r²SCAN+rVV10 run on HF adsorbed on hydroxylated anatase TiO2(001) with 4.7 × 10¹⁴ terminal OH per cm², undissociated, 0.78 molecules/nm² (remark: the real surface's reconstruction is left out; at best metastable, as a reacted form is lower in r2SCAN+rVV10) finished: Q_Bader(adsorbate), net = -0.04 e, shift in the local vacuum level above the surface upon adsorption = 0.30 eV
r²SCAN+rVV10 run on NO2 on hydroxylated α-Al2O3(0001) with 15.3 bridging OH per nm², undissociated, 0.73 molecules/nm² finished: Q_Bader(adsorbate), net = -0.08 e, shift in the local vacuum level above the surface upon adsorption = 0.17 eV, magnitude of the net Hirshfeld spin moment on the adsorbate = 0.94 μ_B
r²SCAN+rVV10 run on TaF5 adsorbed on the clean Ru(0001) surface, undissociated, 0.99 molecules/nm² finished: Q_Bader(adsorbate), net = -0.51 e, work function change upon adsorption = 0.69 eV
rev-vdW-DF2 run on Cl adatom on Mo(110) precovered with 23.2 B atoms per nm², surface cell area 1.12 nm² finished: adsorbate net charge from Bader charge analysis = -0.60 e, adsorption-induced work function change = -0.01 eV, largest harmonic frequency of the adsorbed species = 370 cm-1
r²SCAN+rVV10 run on SiBr4 on the Si(100)-(2×1):H surface, one H on every dimer atom, undissociated, 0.85 molecules/nm² finished: Q_Bader(adsorbate), net = 0.00 e, shift in the local vacuum level above the surface upon adsorption = -0.04 eV
r²SCAN+rVV10 run on adsorbed NF3 on a bare monoclinic HfO2 (-111) surface, undissociated, 0.76 molecules/nm² (remark: at best metastable, as a reacted form is lower in r2SCAN+rVV10) finished: Q_Bader(adsorbate), net = 0.00 e, shift in the local vacuum level above the surface upon adsorption = -0.17 eV
r²SCAN+rVV10 run on SiMe4 adsorbed on bare RuAl(110), undissociated, 1.00 molecules/nm² finished: Q_Bader(adsorbate), net = 0.00 e, work function change upon adsorption = -0.74 eV
rev-vdW-DF2 run on surface-bound SiCH3 on (210)-oriented TiSi (silicon termination, axial lengths b < c < a) finished: adsorbate net charge from Bader charge analysis = -0.31 e, work function change upon adsorption at one adsorbate per 0.97 nm² = -0.39 eV, largest harmonic frequency of the adsorbed species = 3023 cm-1
r²SCAN+rVV10 run on Mo(NMe2)4 adsorbed on amorphous SiO2 with 4.1 OH per nm², undissociated, 0.69 molecules/nm² (remark: one small patch, and a learned potential made the glass; the surface is metastable, as it has a lower form; at best metastable, as a reacted form is lower in r2SCAN+rVV10) finished: Q_Bader(adsorbate), net = 0.18 e, shift in the local vacuum level above the surface upon adsorption = -0.84 eV
rev-vdW-DF2 run on SiHN(C(CH3)(NCH3))(CH3) adsorbed on Ni/Si-terminated NiSi(111) (remark: the surface itself rearranges) finished: adsorbate net charge from Bader charge analysis = -1.39 e, work function change upon adsorption at one adsorbate per 1.16 nm² = -0.93 eV, largest harmonic frequency of the adsorbed species = 3018 cm-1
rev-vdW-DF2 run on adsorbed H2 on Ir(111) with preadsorbed CH at 7.8 per nm², surface cell area 1.03 nm² finished: adsorbate net charge from Bader charge analysis = -0.01 e, adsorption-induced work function change = 0.00 eV, largest harmonic frequency of the adsorbed species = 4204 cm-1
r²SCAN+rVV10 run on atomic N adsorbed on bare cubic TaN(100), distorted, adsorbate surface density 0.65 × 10¹⁸ m⁻² (remark: the thin slab distorts; the surface is metastable, as it has a lower form; a bond of the surface opens) finished: Q_Bader(adsorbate), net = -1.12 e, work function change upon adsorption = 0.79 eV, magnitude of the net Hirshfeld spin moment on the adsorbate = 0.00 μ_B
r²SCAN+rVV10 run on AlCl3 adsorbed on 4H-SiC(0001) with monolayer OH termination of the top Si atoms, undissociated, 1.02 molecules/nm² (remark: an idealized termination) finished: Q_Bader(adsorbate), net = 0.15 e, shift in the local vacuum level above the surface upon adsorption = 1.80 eV
rev-vdW-DF2 run on adsorbed CHNC on Rh(111) finished: adsorbate net charge from Bader charge analysis = -0.51 e, work function change upon adsorption at one adsorbate per 1.01 nm² = -0.05 eV, largest harmonic frequency of the adsorbed species = 2980 cm-1
rev-vdW-DF2 run on CH3CH(CH3)NCH(O)CHNCH(CH3)CH3 adsorbed on Ni(111) finished: adsorbate net charge from Bader charge analysis = -0.87 e, work function change upon adsorption at one adsorbate per 1.32 nm² = -1.34 eV, largest harmonic frequency of the adsorbed species = 3017 cm-1
rev-vdW-DF2 run on CHCH2OH adsorbed on Co(0001) finished: adsorbate net charge from Bader charge analysis = -0.46 e, work function change upon adsorption at one adsorbate per 0.85 nm² = -0.81 eV, largest harmonic frequency of the adsorbed species = 3554 cm-1